First-principles data

B3 beryllium telluride, applied [110]–[001] shear of +6.75% | PBEsol+D3(BJ) | computed direct band gap 3.114 eV [experimental value: unstrained BeTe (zinc blende, F-43m): smallest direct gap 4.1 eV (300 K, optical reflection)]
PbHgCu2S3Se (Cm) | PET-OMAD-S (machine-learned potential) | average volume per atom 22.4 Å³ per atom
Co5Ti3 (Cmmm), -0.5% [001] uniaxial strain | DFT-PBEsol | average volume per atom 11.8 Å³ per atom
GaInB2As4 (Cm), under 5 GPa | SCAN | average volume per atom 17.9 Å³ per atom
PtNiGe2 (Pm), +2.4% biaxial strain in the (100) plane | WC | computed band-gap energy 0.00 eV
La2YCu3O6 (C2/m), -1.5% biaxial strain in the (001) plane | SevenNet-l3i5 (machine-learned potential) | energy relative to the unstrained structure 2.280 meV atom⁻¹ | mean in-plane normal stress in the tension-positive convention -1.379 GPa
Co7Ag (P-6m2) | DFT-PBEsol | computed band-gap energy 0.00 eV
NbZrHfSb (I4/mmm) | DFT-PBEsol | min. optical phonon freq. at Γ (imag. as negative) 82.23 cm^-1
Pt3Ti2 (Cmcm), +2.4% [001] uniaxial strain | TASK | computed band-gap energy 0.00 eV
NbZr2ScC4 (Imma) | DFT-PBEsol | average volume per atom 12.1 Å³ per atom
V5Al2C3 (R-3m) | HSE12s | computed band-gap energy 0.00 eV
Sn4Co3 (R-3m) | DFT-HSE06 | computed band-gap energy 0.00 eV